{"compound": "the gas-phase dissociation MgMeCl → MgMe + Cl", "method": "r2SCAN-D4//ωB97X-D3(BJ)", "remark": "not checked against measurements", "bond dissociation energy at 0 K [eV]": 4.84}
{"compound": "splitting of the Si-H bond of the SiGe model compound Si(GeH₃)₂F-H by the F⁻ anion in water", "system": "3 further explicit waters, etchant at 1 mol/L, associative path", "method": "ωB97M-V/C-PCM//B3LYP-D4", "remark": "this method missed its lab check", "ΔGRC relative to isolated reactants (T = 25 °C) [kJ mol⁻¹]": 25.3, "relative Gibbs energy of the intermediate adduct (25 °C, separated reactants taken as zero) [kJ mol⁻¹]": -4.4, "ΔG(TS2, Si–H cleavage + H transfer) vs. separated reactants at 25 °C [kJ mol⁻¹]": 93.9, "G(product complex) − G(separated reactants) at 25 °C [kJ mol⁻¹]": -88.8}
{"compound": "(-111) surface of β-ZrF₄", "system": "ligand transfer F* + Si(CH3)4 → CH3* + SiF(CH3)3, which hands CH3 to a top Zr atom (originally bonded to 6 F), 1.80 nm² cell", "method": "r2SCAN+rVV10", "remark": "this method missed its lab check on barriers", "energy barrier from the adsorbed state [eV]": 1.86, "TS energy relative to separated reactants [eV]": 1.36, "activation energy of the reverse reaction, measured from the adsorbed products [eV]": 1.41, "highest overall barrier between any state and a later state, with the desorption step counted [eV]": 1.86}
{"compound": "surface formed by adsorbing HF on bare rutile TiO₂(110) at an areal density of 0.9 nm⁻²", "system": "1.15 nm² cell", "method": "r2SCAN+rVV10", "remark": "from a provisional projection; sensitive to the slab's thickness", "mean H-O ICOHP for added hydrogen bonded to 1 O [eV]": -9.38, "ICOBI-derived mean bond order of H–O bonds formed by added H having 1 O in the first coordination shell": 0.78}